DFT results

| Compound | Case | Theory | Remark | Result |
|---|---|---|---|---|
| freestanding HfO2 membrane with (111) faces and 5 cation layers, derived from the polar oIII polymorph (Pca2_1) | polar axis: c, surface substitution: O by NH, 4 per face, cell area: 45 Å² | r²SCAN+rVV10 | not checked against measurements | mean cation–anion bond length in cation layer 1 (numbered from the positively polarized face) 2.149 Å; mean cation–anion bond length in cation layer 2 (numbered from the positively polarized face) 2.123 Å; mean cation–anion bond length in cation layer 3 (numbered from the positively polarized face) 2.122 Å; mean cation–anion bond length in cation layer 4 (numbered from the positively polarized face) 2.136 Å; mean cation–anion bond length in cation layer 5 (numbered from the positively polarized face) 2.137 Å |
| t-ZrO2 (100) slab in vacuum (P42/nmc, 5 cation layers) | clean slab, indexed to a 3.6 × 3.6 × 5.2 Å bulk cell | r²SCAN+rVV10 | not checked against measurements | layer-averaged bond length for cation layer 1 (layer 1 outermost, both faces averaged) 2.124 Å; layer-averaged bond length for cation layer 2 (layer 1 outermost, both faces averaged) 2.176 Å; layer-averaged bond length for cation layer 3 (layer 1 outermost, both faces averaged) 2.126 Å |
| freestanding Hf0.5Zr0.5O2 membrane with (011) faces and 8 cation layers, derived from the polar oIII polymorph (Pca2_1) | spontaneous polarization along c, Hf/Zr/Hf/Zr plane sequence, top and bottom surfaces each with 1 HCl added per 37 Å² | r²SCAN+rVV10 | not checked against measurements; it may have no barrier to the lower form; only metastable | mean cation–anion bond length in cation layer 1 (numbered from the positively polarized face) 2.101 Å; mean cation–anion bond length in cation layer 2 (numbered from the positively polarized face) 2.153 Å; mean cation–anion bond length in cation layer 3 (numbered from the positively polarized face) 2.123 Å; mean cation–anion bond length in cation layer 4 (numbered from the positively polarized face) 2.125 Å; mean cation–anion bond length in cation layer 5 (numbered from the positively polarized face) 2.119 Å; mean cation–anion bond length in cation layer 6 (numbered from the positively polarized face) 2.127 Å |
| a free-standing (10-10) film of 4 cation layers cut from wurtzite (P63mc) AlN | bare | r²SCAN+rVV10 | not checked against measurements | layer-averaged bond length for cation layer 1 (layer 1 outermost, both faces averaged) 1.840 Å; layer-averaged bond length for cation layer 2 (layer 1 outermost, both faces averaged) 1.887 Å |
| a free-standing (10-10) film of 4 cation layers cut from wurtzite (P63mc) ZnO | bare | r²SCAN+rVV10 | not checked against measurements | layer-averaged bond length for cation layer 1 (layer 1 outermost, both faces averaged) 1.922 Å; layer-averaged bond length for cation layer 2 (layer 1 outermost, both faces averaged) 1.968 Å |
| freestanding (11-20)-oriented film of wurtzite GaN (P63mc, 10 cation layers thick) | H2O adsorbed on both faces, 4 per 29 Å² on each | r²SCAN+rVV10 | not checked against measurements | layer-averaged bond length for cation layer 1 (layer 1 outermost, both faces averaged) 1.889 Å; layer-averaged bond length for cation layer 2 (layer 1 outermost, both faces averaged) 1.920 Å; layer-averaged bond length for cation layer 3 (layer 1 outermost, both faces averaged) 1.947 Å; layer-averaged bond length for cation layer 4 (layer 1 outermost, both faces averaged) 1.948 Å; layer-averaged bond length for cation layer 5 (layer 1 outermost, both faces averaged) 1.948 Å |
| 8-cation-layer α-Ga2O3(01-12) slab (corundum, R-3c) in vacuum | top and bottom surfaces each with 1 HF added per 27 Å², Miller indices of the 5.0 × 5.0 × 13.4 Å cell | r²SCAN+rVV10 | not checked against measurements | layer-averaged bond length for cation layer 1 (layer 1 outermost, both faces averaged) 1.955 Å; layer-averaged bond length for cation layer 2 (layer 1 outermost, both faces averaged) 1.987 Å; layer-averaged bond length for cation layer 3 (layer 1 outermost, both faces averaged) 1.981 Å; layer-averaged bond length for cation layer 4 (layer 1 outermost, both faces averaged) 1.984 Å |
| unsupported (010) nanosheet of 7 cation layers taken from the θ polymorph of Al2O3 (C2/m) | clean slab, indexed to a 11.8 × 2.9 × 5.6 Å bulk cell | r²SCAN+rVV10 | not checked against measurements; it may have no barrier to the lower form; only metastable | layer-averaged bond length for cation layer 1 (layer 1 outermost, both faces averaged) 1.745 Å; layer-averaged bond length for cation layer 2 (layer 1 outermost, both faces averaged) 1.797 Å; layer-averaged bond length for cation layer 3 (layer 1 outermost, both faces averaged) 1.852 Å; layer-averaged bond length for cation layer 4 (layer 1 outermost, both faces averaged) 1.851 Å |